First-principles data

ωB97X-D3(BJ) predicts that the gas-phase reaction MoOCl4 + SiF(OH)(OSiH3)2 → Mo(OSiF(OSiH3)2)(OH)Cl4 (second reactant: a molecular model of a silanol beside a fluoride; surface modeled: silica) has a hydrogen–oxygen distance across the broken bond in the product of 3.40 Å, a MBO of the broken H–O bond in the product of 0.00, a d(Mo–O) of the new bond in the product of 1.80 Å, a Mayer bond index for the Mo-O bond formed in the product of 1.10, a d(H–O) of the new bond in the product of 0.97 Å and a Mayer bond index for the H-O bond formed in the product of 0.92.

ωB97X-D3(BJ) gives the reactant complex of the gas-phase reaction CoCp(CO) + SiF(OH)(OSiH3)2 → CoH(OSiF(OSiH3)2)Cp(CO) (triplet; second reactant: a molecular model of a silanol beside a fluoride; surface modeled: silica) an interatomic distance R(H-O) for the bond cleaved during the reaction of 0.96 Å, a Mayer bond order of the reaction's scissile H–O bond of 0.92, a Co-H internuclear distance for the bond formed in going from reactants to products of 2.78 Å, a cobalt-hydrogen bond order from Mayer analysis for the bond that the reaction forms of 0.00, a Co-O internuclear distance for the bond formed in going from reactants to products of 2.42 Å and a cobalt-oxygen bond order from Mayer analysis for the bond that the reaction forms of 0.12.